DFT results

alpha-cristobalite SiO2 (101) surface, single silanol coverage 4.9 /nm², reaction O-Hf(NEt2)3* + NH3 → O-Hf(NH2)(NEt2)2* + HNEt2 (co-reactant's ligand exchange; following O-H* + Hf(NEt2)4 → O-Hf(NEt2)3* + HNEt2; the grafted Hf is bonded to one O and one OH of the surface), cell cross-section 1.63 nm² parallel to the surface; transition-state theory on HSE06-D3(BJ)//r²SCAN+rVV10 (remark: r2SCAN+rVV10 missed its lab check on barriers; a higher saddle may lie on the way; a lower path may exist); log10 of the rate constant in s⁻¹ from the adsorbed state at 300 °C: 3.8; log10 of the rate constant in s⁻¹ from the adsorbed state at 400 °C: 5.1